{"formula": "Co3Nb4", "sg": "P6/mmm", "xc": "DFT (r2SCAN)", "density of electronic states g(E) within roughly 0.4 eV on either side of the Fermi level [states/eV per atom]": 1.010, "G_Hill [GPa]": 114.2, "isotropic Young's modulus in the Voigt–Reuss–Hill (VRH) scheme [GPa]": 292.1, "C11 [GPa]": 405.1, "C12 [GPa]": 128.0, "C13 [GPa]": 122.3}